DFT (r2SCAN) predicts that the (001) surface of GaLa$_3$OS$_5$ (Pnma) (top layer S, then GaS) has an outer atoms move out from slab middle (S) of -0.02 Å.

r²SCAN+rVV10 with HSE06 band edges predicts that Sb vacancy in Al2SbAs (I-42d) (remark: further charges may be stable) has an emission width at 300 K (electron capture at charge 0) of 0.38 eV.

DFT (r2SCAN) predicts that the (001) surface of PtYGe (Pnma) (top layer PtGe, then Y) has a work function of 4.5 eV.

r²SCAN+rVV10 with HSE06 band edges gives a Se$_{i}$ center in ordered Cd$_{0.5}$Zn$_{0.5}$Se (Cm) (at the defect's most favorable μ limit) a formation energy with Fermi level in mid gap of 1.83 eV.

DFT (r2SCAN) gives the (100) surface of ZnCu$_2$SiSe$_2$S$_2$ (C2) (top layer half a layer of Cu, then SeS) a tensile surface stress averaged over directions of -0.2 N/m.

DFT (r2SCAN) predicts that the (101) surface of Sr$_7$GeN$_6$ (Pbcn) (top layer Sr, then Sr and SrN) has an outer atoms move out from slab middle (Sr) of -0.25 Å.

DFT (r2SCAN) predicts that the B–Ru antisite pair in Ru$_7$B$_3$ (P6$_3$mc) (charge: 0) has an energy to exchange two nearby atoms of 4.89 eV.

hybrid DFT (HSE06) gives a nearest-neighbor H$_{i}$–B$_{Mg}$ pair in rock salt magnesia a metastable transition level above valence band (+2/+1) of 4.43 eV, a metastable transition level below conduction band (+2/+1) of 2.12 eV, a metastable transition level above valence band (+1/0) of 2.21 eV and a metastable transition level below conduction band (+1/0) of 4.33 eV.